PBEsol (partly with r2SCAN force constants) + T-matrix and Boltzmann transport predicts that Si on Al's site in AlSb (F-43m) (charge -1, Si relaxed off the site, like an interstitial beside a vacancy, no free-carrier scattering, 1e20 defects/cm³) (remark: the same calculation in r2SCAN missed its lab check on dopants that give free carriers; the defect's scattering is probably a little low; from a small supercell, whose images affect the defect strongly) has a reduction in lattice thermal conductivity at 300 K of 67 % and an added lattice thermal resistivity Δ(1/κ_L) at 300 K of 49 m K/kW.
LAK on r2SCAN geometries gives a Zn atom (bonded to 4 O at 1.95 to 1.99 Å) in amorphous In-Zn-O with In:Zn = 1:2 (defect-free, quenched sample 4) (remark: such values missed their lab check; a learned potential made the glass) a ⁶⁷Zn C_Q of 8.0 MHz.